low-density amorphous structure of InGaZnO4 at 4.75 grams per cubic centimetre, O atom (neighbours Zn at 2.01 Å (which has 4 O), Ga at 2.02 Å (3 O), In at 2.21 Å (5 O), In at 2.21 Å (4 O); 2.51 Å from the defect) at an O vacancy (charge 0; the missing O was bonded to 2 In and 1 Ga; nearest metals Ga at 1.4 Å, In at 1.7 Å, In at 2.3 Å, Ga at 3.3 Å and Zn at 3.8 Å); LAK with a full core hole on r2SCAN geometries (remark: such values missed their lab check; a learned potential made the glass); shift of the onset of the O K-edge absorption (relative to the same atom without the defect) -0.78 eV; shift of the centroid of the O K-edge absorption (relative to the same atom without the defect) -0.31 eV
Ga2O3 in the amorphous phase, O atom (neighbours Ga at 1.83 Å (which has 4 O), Ga at 1.93 Å (5 O), Ga at 1.97 Å (4 O); 3.03 Å from the defect) at an O vacancy (charge 0; the missing O was bonded to 3 Ga; nearest metals Ga at 1.4 Å, Ga at 1.7 Å, Ga at 2.3 Å, Ga at 3.3 Å and Ga at 3.4 Å); LAK with a full core hole on r2SCAN geometries (remark: such values missed their lab check; a learned potential made the glass; includes a lasting rearrangement of the glass); shift of the onset of the O K-edge absorption (relative to the same atom without the defect) -0.75 eV; shift of the centroid of the O K-edge absorption (relative to the same atom without the defect) 0.09 eV
amorphous indium zinc oxide with an atomic In:Zn ratio of 1:3, O atom (of a hydroxyl; neighbours Zn at 2.06 Å (which has 4 O), Zn at 2.07 Å (4 O), Zn at 2.12 Å (4 O); H at 0.972 Å; 0.97 Å from the defect) at interstitial H (charge +1; as a hydroxyl; nearest metals Zn at 2.3 Å, Zn at 2.4 Å, Zn at 2.5 Å, Zn at 2.8 Å and In at 3.3 Å); LAK with a full core hole on r2SCAN geometries (remark: such values missed their lab check; a learned potential made the glass; includes a lasting rearrangement of the glass); shift of the onset of the O K-edge absorption (relative to the same atom without the defect) 1.93 eV; shift of the centroid of the O K-edge absorption (relative to the same atom without the defect) 0.48 eV
amorphous gallium zinc oxide with an atomic Ga:Zn ratio of 1:2, O atom (of a hydroxyl; neighbours Ga at 1.89 Å (which has 4 O), Zn at 2.03 Å (4 O); H at 0.999 Å; 1.0 Å from the defect) at interstitial H (charge +1; as a hydroxyl; nearest metals Ga at 2.4 Å, Zn at 2.4 Å, Zn at 2.5 Å, Zn at 2.9 Å and Zn at 3.0 Å); r2SCAN with half a core hole (remark: such values missed their lab check; a learned potential made the glass; includes a lasting rearrangement of the glass); shift of the onset of the O K-edge absorption (relative to the same atom without the defect) 1.28 eV; shift of the centroid of the O K-edge absorption (relative to the same atom without the defect) 1.58 eV
amorphous indium zinc oxide with an atomic In:Zn ratio of 5:1, O atom (neighbours In at 2.14 Å (which has 5 O), In at 2.18 Å (6 O), In at 2.18 Å (6 O), In at 2.37 Å (6 O); 3.35 Å from the defect) at an O vacancy (charge +2; the missing O was bonded to 2 In and 1 Zn; nearest metals Zn at 2.1 Å, In at 2.5 Å, In at 2.5 Å, Zn at 2.6 Å and In at 3.4 Å); r2SCAN with half a core hole (remark: such values missed their lab check; a learned potential made the glass); shift of the onset of the O K-edge absorption (relative to the same atom without the defect) -0.10 eV; shift of the centroid of the O K-edge absorption (relative to the same atom without the defect) -0.21 eV
amorphous indium gallium oxide with an atomic In:Ga ratio of 1:2, O atom (neighbours Ga at 1.85 Å (which has 4 O), Ga at 1.86 Å (4 O), Ga at 1.96 Å (5 O); 3.0 Å from the defect) at an O vacancy (charge +2; the missing O was bonded to 3 Ga; nearest metals Ga at 2.2 Å, Ga at 2.6 Å, Ga at 2.6 Å, Ga at 3.1 Å and Ga at 3.2 Å); LAK with a full core hole on r2SCAN geometries (remark: such values missed their lab check; a learned potential made the glass; includes a lasting rearrangement of the glass); shift of the onset of the O K-edge absorption (relative to the same atom without the defect) -0.39 eV; shift of the centroid of the O K-edge absorption (relative to the same atom without the defect) 0.03 eV
a-InGaZnO (In:Ga:Zn = 1:4:1), O atom (of a hydroxyl; neighbours Ga at 1.90 Å (which has 4 O), Ga at 2.05 Å (5 O); H at 0.984 Å; 0.98 Å from the defect) at interstitial H (charge +1; as a hydroxyl; nearest metals Ga at 2.4 Å, Ga at 2.4 Å, Ga at 2.8 Å, Zn at 3.0 Å and Ga at 3.1 Å); LAK with a full core hole on r2SCAN geometries (remark: such values missed their lab check; a learned potential made the glass); shift of the onset of the O K-edge absorption (relative to the same atom without the defect) 1.85 eV; shift of the centroid of the O K-edge absorption (relative to the same atom without the defect) 0.55 eV
a-InGaZnO (In:Ga:Zn = 3:2:1), O atom (neighbours Ga at 1.88 Å (which has 4 O), Zn at 2.07 Å (4 O), In at 2.10 Å (4 O), Zn at 2.49 Å (5 O); 2.48 Å from the defect) at an O vacancy (charge +2; the missing O was bonded to 1 In, 1 Ga and 2 Zn; nearest metals In at 2.2 Å, Zn at 2.3 Å, Ga at 2.5 Å, Zn at 2.6 Å and In at 3.6 Å); r2SCAN with a full core hole (remark: such values missed their lab check; a learned potential made the glass; includes a lasting rearrangement of the glass); shift of the onset of the O K-edge absorption (relative to the same atom without the defect) -0.05 eV; shift of the centroid of the O K-edge absorption (relative to the same atom without the defect) -0.39 eV
amorphous gallium zinc oxide with an atomic Ga:Zn ratio of 5:1, O atom (of a hydroxyl; neighbours Ga at 1.85 Å (which has 4 O), Zn at 2.01 Å (5 O); H at 0.966 Å; 0.97 Å from the defect) at interstitial H (charge +1; as a hydroxyl; nearest metals Ga at 2.5 Å, Zn at 2.6 Å, Ga at 2.8 Å, Ga at 3.4 Å and Zn at 3.5 Å); r2SCAN with half a core hole (remark: such values missed their lab check; a learned potential made the glass; includes a lasting rearrangement of the glass); shift of the onset of the O K-edge absorption (relative to the same atom without the defect) 2.31 eV; shift of the centroid of the O K-edge absorption (relative to the same atom without the defect) 1.50 eV
amorphous In-Ga-Zn oxide (In:Ga:Zn = 2:1:3), O atom (neighbours Zn at 1.94 Å (which has 5 O), Zn at 2.01 Å (4 O), In at 2.21 Å (6 O), In at 2.21 Å (5 O); 3.73 Å from the defect) at an O vacancy (charge 0; the missing O was bonded to 1 Ga and 3 Zn; nearest metals Ga at 1.6 Å, Zn at 1.7 Å, Zn at 1.9 Å, Zn at 2.4 Å and Zn at 3.4 Å); r2SCAN with a full core hole (remark: such values missed their lab check; a learned potential made the glass); shift of the onset of the O K-edge absorption (relative to the same atom without the defect) -0.43 eV; shift of the centroid of the O K-edge absorption (relative to the same atom without the defect) 0.08 eV
a-InGaZnO (In:Ga:Zn = 1:2:1), O atom (neighbours Ga at 1.83 Å (which has 4 O), Zn at 1.97 Å (5 O), In at 2.05 Å (5 O); 3.6 Å from the defect) at an O vacancy (charge 0; the missing O was bonded to 2 Ga and 2 Zn; nearest metals Ga at 1.3 Å, Zn at 1.8 Å, Zn at 2.0 Å, Ga at 2.4 Å and Ga at 3.2 Å); r2SCAN with half a core hole (remark: such values missed their lab check; a learned potential made the glass; includes a lasting rearrangement of the glass); shift of the onset of the O K-edge absorption (relative to the same atom without the defect) -0.07 eV; shift of the centroid of the O K-edge absorption (relative to the same atom without the defect) -0.06 eV
amorphous indium gallium oxide with an atomic In:Ga ratio of 1:5, O atom (neighbours Ga at 1.94 Å (which has 3 O), Ga at 1.94 Å (5 O), In at 2.12 Å (6 O); 3.54 Å from the defect) at an O vacancy (charge 0; the missing O was bonded to 3 Ga; nearest metals Ga at 1.9 Å, Ga at 2.2 Å, Ga at 2.4 Å, Ga at 2.6 Å and Ga at 3.9 Å); LAK with a full core hole on r2SCAN geometries (remark: such values missed their lab check; a learned potential made the glass); shift of the onset of the O K-edge absorption (relative to the same atom without the defect) -0.20 eV; shift of the centroid of the O K-edge absorption (relative to the same atom without the defect) 0.08 eV